{"compound": "ordered Hf0.25Zr0.5Ti0.25Si", "space_group": "Pm, #6", "system": "neutral Ti antisite on the Zr site (site 2 of 2), 32-atom cell, from the pure elements", "method": "DFT-r2SCAN", "formation energy [eV]": 0.42}
{"compound": "rutile (TiO2)", "system": "neutral N interstitial, 24-atom cell", "method": "DFT-PBE", "maximum host-atom displacement [Å]": 0.686}